Phosphorus on the gallium site in ordered Ga₀.₁₂₅Al₀.₈₇₅N (space group Cm, monoclinic) (chemically ordered alloy) was studied in r2SCAN, where its r_min(P–N), charge state q = -2 equals 1.82 Å and its phosphorus displacement from the lattice site in the -2 charge state equals 0.60 Å.